| crystal | space group | method | elongation of the Wulff shape | flatness of the crystal's equilibrium form | mean specific surface energy of the Wulff polyhedron [J/m^2] | formation energy of a 5 nm nanoparticle [eV atom⁻¹] |
|---|---|---|---|---|---|---|
| Cs2LiRuI6 | P-3m1 | r2SCAN+rVV10 | 1.3 | 1 | 0.20 | -0.989 |